Rb<sub>2</sub>P<sub>3</sub> in Fmmm
functional: HSE06
calculated bandgap: 1.35 eV

ZnNi2O4 in I41/amd
functional: HSE06
calculated bandgap: 1.63 eV

C<sub>18</sub>H<sub>14</sub>ClF<sub>3</sub>O<sub>2</sub> in P2<sub>1</sub>
functional: HSE06
calculated bandgap: 4.55 eV

Sc<sub>5</sub>Rh<sub>6</sub>Cu in Immm
functional: r2SCAN
calculated bandgap: 0.00 eV

CuAs<sub>4</sub>S<sub>3</sub>Cl in Pbcm
functional: HSE06
calculated bandgap: 2.33 eV

Cs<sub>3</sub>GeF<sub>7</sub> in P4/mbm
functional: r2SCAN
calculated bandgap: 5.66 eV

Ra3Mn2S6 in I4/mmm
functional: HSE06
calculated bandgap: 0.00 eV

RhV<sub>3</sub>Te<sub>8</sub> in C2/m
functional: r²SCAN+rVV10
calculated bandgap: 0.00 eV

Ca<sub>2</sub>Ga<sub>2</sub>GeO<sub>7</sub> in P2<sub>1</sub>
functional: HSE06
calculated bandgap: 4.99 eV

orthorhombic CsMgH<sub>3</sub>
functional: r2SCAN
calculated bandgap: 3.51 eV

C<sub>12</sub>H<sub>18</sub> in P-1
functional: r²SCAN+rVV10
calculated bandgap: 4.11 eV

Na<sub>2</sub>PbSnF<sub>6</sub> in R3
functional: HSE06
calculated bandgap: 4.90 eV

Sr10CoFe4Mo5O30 in P1
functional: r²SCAN+U
calculated bandgap: 0.68 eV

RhIrIn<sub>2</sub> in P4/mmm
functional: HSE06
calculated bandgap: 0.00 eV

BaCu in Pnma
functional: r2SCAN
calculated bandgap: 0.00 eV

NaLiCeCl<sub>6</sub> in P-31c
functional: HSE06
calculated bandgap: 3.18 eV

Mn<sub>2</sub>Pd<sub>3</sub>Ga in Cmmm
functional: r2SCAN
calculated bandgap: 0.00 eV

MgNiRh<sub>4</sub>In<sub>2</sub> in P4/mmm
functional: r2SCAN
calculated bandgap: 0.00 eV

Rb<sub>4</sub>Ce<sub>3</sub>YS<sub>8</sub> in R-3m
functional: r²SCAN+rVV10
calculated bandgap: 0.78 eV

PaPuGe2O8 in I-4m2
functional: HSE06
calculated bandgap: 1.86 eV

SrHfGeO<sub>5</sub> in C2/c
functional: HSE06
calculated bandgap: 5.47 eV

Bi<sub>2</sub>Ta<sub>6</sub>O<sub>19</sub> in P6<sub>3</sub>/mcm
functional: HSE06
calculated bandgap: 0.00 eV

CsRb3Zn2F9 in P-3m1
functional: HSE06
calculated bandgap: 0.00 eV

Al(NO<sub>3</sub>)(SeO<sub>4</sub>)·7H<sub>2</sub>O in P-1
functional: HSE06
calculated bandgap: 5.90 eV

LaFeRhSi<sub>2</sub> in I-4m2
functional: HSE06
calculated bandgap: 0.00 eV

LaTiNbO<sub>6</sub> in P-31c
functional: HSE06
calculated bandgap: 5.05 eV

CsKNaCl3 in P21/m
functional: HSE06
calculated bandgap: 6.06 eV

CuNb2Se4S2 in C2/m
functional: HSE06
calculated bandgap: 0.00 eV

MgHgUI<sub>6</sub> in P312
functional: HSE06
calculated bandgap: 1.38 eV

K<sub>3</sub>VF<sub>6</sub> in C2/m
functional: HSE06
calculated bandgap: 3.70 eV

NiPt15Zn4 in P4/mmm
functional: r2SCAN
calculated bandgap: 0.00 eV

Ti3Ta2Nb7 in Immm
functional: r2SCAN
calculated bandgap: 0.00 eV